First-principles data

## transition state of the gas-phase ligand exchange MoCp2Cl2 + AlH3 → MoHCpCl2 + AlH2Cp, step 1 of 2 along the singlet reaction coordinate
ωB97X-D3(BJ) results
magnitude of the imaginary frequency: 302 cm-1
total Hirshfeld charge on the first reactant's atoms: 0.21 e

## activated complex through which ReF6 and SiCl4 exchange ligands in the gas phase to form ReClF5 and SiCl3F, on the doublet surface
ωB97X-D3(BJ) results
magnitude of the imaginary frequency: 70 cm-1
total Hirshfeld charge on the first reactant's atoms: -0.05 e
net spin population on the first reactant's atoms: 0.99